Within HSE06-D3(BJ)//r2SCAN+rVV10 with a ωB97M-V cluster correction, the etch step (*N)2(*NH)Si(OH) + HF(g) + H2O(g) → (*N)(*NH)SiF(OH) + *NH + H2O(g) (HF breaking the Si-N back bond (to *N), with H2O as the proton's relay) on β-Si3N4(0001) with 6.0 × 10¹⁴ OH/cm² and 6.0 × 10¹⁴ NH/cm² (1.50 nm² surface cell) (remark: not checked against measurements; a better way to the gas may need less; the surface is metastable, as it has a lower form) is found to have an E_des of the gaseous product of 0.50 eV.
The etch step (*O)3SiCl + HF(g) + NH3(g) → (*O)2SiClF + *OH + NH3(g) (HF breaking the Si-O back bond, with NH3 as the proton's relay) on α-cristobalite SiO2(101) with a surface Cl concentration of 4.9 × 10¹⁴ atoms/cm² (1.63 nm² surface cell) was studied in rev-vdW-DF2//r2SCAN+rVV10 (remark: not checked against measurements; a better way to the gas may need less), where its E_des of the gaseous product equals 0.63 eV.
The reaction O-H* + VO(OiPr)3 → O-VO(OiPr)2* + iPrOH (first ligand exchange) on hydroxylated m-HfO2(-111) with 2.3 terminal and 2.3 bridging OH groups per nm² (1.31 nm² surface cell) was studied in ωB97M-V//r2SCAN+rVV10 (remark: not checked against measurements; includes a rearrangement after desorption), where its energy required to desorb the gaseous product equals -0.38 eV.
The etch step (*Ge)SiBr3 + Br(g) → *Ge• + SiBr4(g) (Br• breaking the last Si-Ge back bond, from the Si side) on Ge(111) with a full layer of H, one on each top Ge atom (1.25 nm² surface cell) was studied in HSE06-D3(BJ)//r2SCAN+rVV10 (remark: not checked against measurements; its electronic state is in doubt), where its E_des(product) equals 0.56 eV.